Task: estimate the HSE result for Ni2AgCu5 (space group #12) (biaxially strained by -1% in the (010) plane).
Answer: DOS within ~0.2 eV of EF 0.200 states/eV per atom, spin polarization around the Fermi energy -0.19 % and largest atomic spin magnetic moment 1.052 μB

Task: estimate the OFR2 result for WAs2 (space group #12).
Answer: DOS within ~0.2 eV of EF 0.388 states/eV per atom

Task: estimate the DFT-LDA result for Ca4Pd3Zn (space group #25).
Answer: DOS within ~0.2 eV of EF 0.487 states/eV per atom

Task: estimate the r²SCAN result for Fe7Sn (space group #139) (uniaxially strained by -3% along [001], zero transverse strain).
Answer: DOS within ~0.2 eV of EF 0.502 states/eV per atom, spin polarization around the Fermi energy -32.73 % and largest atomic spin magnetic moment 2.654 μB

Task: estimate the GGA-PBEsol result for Pb2Hg2SeTe3 (space group #25).
Answer: DOS within ~0.2 eV of EF 0.360 states/eV per atom

Task: estimate the HSE result for Sr2NiCu (space group P63/mmc).
Answer: DOS within ~0.2 eV of EF 0.650 states/eV per atom

Q: What does r²SCAN give for Nb3MoRu2 (space group #123) (biaxially strained by +2% in the (001) plane) (remark: doubtful)?
A: The DOS within ~0.2 eV of EF is 0.772 states/eV per atom.

Q: What does BLYP give for Ti2AlN (space group #194) (biaxially strained by -0.75% in the (11-20) plane)?
A: The DOS within ~0.2 eV of EF is 0.469 states/eV per atom.

Q: What does BLYP give for HfAg (space group #129)?
A: The DOS within ~0.2 eV of EF is 0.549 states/eV per atom and the Fermi velocity averaged over the Fermi surface is 5.039 10⁵ m/s.

Q: What does HSE12s give for RhPd3 (space group #12)?
A: The DOS within ~0.2 eV of EF is 1.073 states/eV per atom and the Fermi velocity averaged over the Fermi surface is 3.201 10⁵ m/s.

Q: What does GGA-PBEsol give for MnCoGe (space group #107)?
A: The DOS within ~0.2 eV of EF is 0.752 states/eV per atom, the Fermi velocity averaged over the Fermi surface is 2.748 10⁵ m/s, the spin polarization around the Fermi energy is -15.14 %, the Voigt–Reuss–Hill shear modulus is 58.46 GPa, the elastic stiffness constant C12 is 112.0 GPa and the elastic stiffness constant C13 is 164.2 GPa.

Task: estimate the r²SCAN+rVV10 result for Ta3Mo5 (space group Imm2) (at 8 GPa).
Answer: DOS within ~0.2 eV of EF 0.454 states/eV per atom

Q: What does r²SCAN give for NpCuPO (space group #129) (under uniaxial strain of +0.8% in the [001] direction)?
A: The DOS within ~0.2 eV of EF is 0.436 states/eV per atom, the spin polarization around the Fermi energy is 89.31 % and the largest atomic spin magnetic moment is 3.161 μB.

Q: What does AM05 give for FeMoF6 (space group #148) (cell parameters taken from CuMoF6)?
A: The DOS within ~0.2 eV of EF is 1.714 states/eV per atom, the spin polarization around the Fermi energy is -2.37 % and the largest atomic spin magnetic moment is 3.796 μB.

Q: What does PBEsol+SOC give for Co2Al3 (space group #139) (P = 1.5 GPa)?
A: The DOS within ~0.2 eV of EF is 0.460 states/eV per atom, the largest atomic spin magnetic moment is 0.550 μB and the magnitude of the largest atomic orbital magnetic moment is 0.024 μB.

Task: estimate the rSCAN result for LaC2 (space group Fm-3m) (on the lattice of LaN2).
Answer: DOS within ~0.2 eV of EF 0.836 states/eV per atom and Fermi velocity averaged over the Fermi surface 5.418 10⁵ m/s

Task: estimate the r²SCAN result for Ni2CuIn2 (space group #164) (+3% biaxial strain in (0001), no Poisson relaxation).
Answer: DOS within ~0.2 eV of EF 0.582 states/eV per atom, E(ε) − E(0) 21.40 meV atom⁻¹ and average of the two in-plane principal stresses (tension taken as positive) 6.803 GPa

Task: estimate the HSE result for Mo3Fe (space group #223).
Answer: DOS within ~0.2 eV of EF 0.555 states/eV per atom, Voigt–Reuss–Hill shear modulus 102.6 GPa, Hill-averaged Young's modulus 269.9 GPa, elastic stiffness constant C11 497.0 GPa, elastic stiffness constant C12 117.1 GPa and elastic stiffness constant C44 66.18 GPa

Task: estimate the HSE result for Ag8Li (space group #164) (cell parameters taken from Ag8Cu).
Answer: DOS within ~0.2 eV of EF 0.232 states/eV per atom

Q: What does r²SCAN+rVV10 give for LaNiAl (space group #12)?
A: The DOS within ~0.2 eV of EF is 0.446 states/eV per atom.

Q: What does r²SCAN-L give for TiNiAgAl (space group F-43m)?
A: The DOS within ~0.2 eV of EF is 0.597 states/eV per atom and the Fermi velocity averaged over the Fermi surface is 2.301 10⁵ m/s.

Q: What does r²SCAN give for RhNi7 (space group #225) (biaxially strained by -0.8% in the (001) plane)?
A: The DOS within ~0.2 eV of EF is 1.197 states/eV per atom, the spin polarization around the Fermi energy is -74.16 %, the largest atomic spin magnetic moment is 0.876 μB, the orbital magnetic moment of the most magnetic element is 0.054 μB, the E(ε) − E(0) is 1.314 meV atom⁻¹ and the average of the two in-plane principal stresses (tension taken as positive) is -2.489 GPa.

Q: What does GGA-PBEsol give for HfNb2WC3 (space group #160) (P = 6 GPa)?
A: The DOS within ~0.2 eV of EF is 0.407 states/eV per atom.

Task: estimate the r²SCAN+D3(BJ) result for TaTe2 (space group #42).
Answer: DOS within ~0.2 eV of EF 0.843 states/eV per atom and Fermi velocity averaged over the Fermi surface 2.834 10⁵ m/s